First-principles data

* bare (0001) face of ruthenium, isopropoxodimethylaluminium adsorbed on a full inhibitor layer of aniline (bound by aniline → C6H6N* + ½ H2; 1.9 per nm²), less one molecule per cell,, 1.57 nm² cell, gas at 10 Pa: transition-state theory on r²SCAN+rVV10 (remark: not checked against measurements; with estimated vibrations) log10 of the equilibrium site occupancy (fraction of sites) by the intact molecule at 250 °C, neglecting reactions 0.0
* methylated a-SiO2 representing SiOCH, with surface densities of 2.8 nm⁻² for Si-CH3 and 1.4 nm⁻² for OH, (diisopropylamino)silane adsorbed, 1.45 nm² cell, gas at 10 Pa: transition-state theory on ωB97M-V//r²SCAN+rVV10 (remark: not checked against measurements; one patch of a glass that a learned potential made; the slab may have a lower form) log10 of the equilibrium site occupancy (fraction of sites) by the intact molecule at 250 °C, neglecting reactions -7.7
* bare W(110), trichloro(cyclopentadienyl)hafnium adsorbed on a full inhibitor layer of acetic acid (bound by AcOH → C2H3O2* + ½ H2; 7.4 per nm²), 1.48 nm² cell, gas at 10 Pa: transition-state theory on rev-vdW-DF2//r²SCAN+rVV10 (remark: not checked against measurements; with estimated vibrations) log10 of the equilibrium site occupancy (fraction of sites) by the intact molecule at 250 °C, neglecting reactions -9.9
* bare TiN(100), bis(cyclopentadienyl)ruthenium adsorbed on a full inhibitor layer of trimethoxy(propyl)silane (bound by Si(nPr)(OMe)3 → SiC5H13O2* + CH3O*; 1.7 per nm²), less one molecule per cell,, 1.78 nm² cell, gas at 10 Pa: transition-state theory on optB88-vdW//r²SCAN+rVV10 (remark: not checked against measurements; with estimated vibrations) log10 of the equilibrium site occupancy (fraction of sites) by the intact molecule at 250 °C, neglecting reactions -3.3
* amorphous Si3N4 with 4.3 NH2 and 4.3 NH per nm², tetrakis(dimethylamido)molybdenum adsorbed on a full inhibitor layer of acetic acid (bound by AcOH + NH2* → C2H3O2* + NH3; 4.3 per nm²), 1.16 nm² cell, gas at 10 Pa: transition-state theory on optB88-vdW//r²SCAN+rVV10 (remark: not checked against measurements; one patch of a glass that a learned potential made; the slab has a lower form; with estimated vibrations) log10 of the equilibrium site occupancy (fraction of sites) by the intact molecule at 250 °C, neglecting reactions -6.5
* a-Al2O3 with a surface OH coverage of 7.2 per nm², WF6 adsorbed, 1.11 nm² cell, gas at 10 Pa: transition-state theory on r²SCAN+rVV10 (remark: not checked against measurements; includes a surface proton's move; one patch of a glass that a learned potential made; the slab has a lower form) log10 of the equilibrium site occupancy (fraction of sites) by the intact molecule at 250 °C, neglecting reactions 0.0
* Si(100)-(2×1), with one H on each dimer atom, Mo(C6H6)2 adsorbed, 1.18 nm² cell, gas at 10 Pa: transition-state theory on rev-vdW-DF2//r²SCAN+rVV10 (remark: not checked against measurements; a structure isn't fully relaxed) log10 of the equilibrium site occupancy (fraction of sites) by the intact molecule at 250 °C, neglecting reactions -7.7
* amorphous HfO2 with 6.7 OH per nm², (cyclopentadienyl)tris(dimethylamido)hafnium adsorbed on a full inhibitor layer of pivalic acid (bound by tBuCOOH + OH* → C5H9O2* + H2O; 3.3 per nm²), 1.19 nm² cell, gas at 10 Pa: transition-state theory on optB88-vdW//r²SCAN+rVV10 (remark: not checked against measurements; one patch of a glass that a learned potential made; with estimated vibrations) log10 of the equilibrium site occupancy (fraction of sites) by the intact molecule at 250 °C, neglecting reactions -7.1
* bare Mo(110), MoO2Cl2 adsorbed on a full inhibitor layer of trimethoxy(phenyl)silane (bound by SiPh(OMe)3 → SiC9H13O3* + ½ H2; 1.3 per nm²), 1.54 nm² cell, gas at 10 Pa: transition-state theory on optB88-vdW//r²SCAN+rVV10 (remark: not checked against measurements; with estimated vibrations) log10 of the equilibrium site occupancy (fraction of sites) by the intact molecule at 400 °C, neglecting reactions 0.0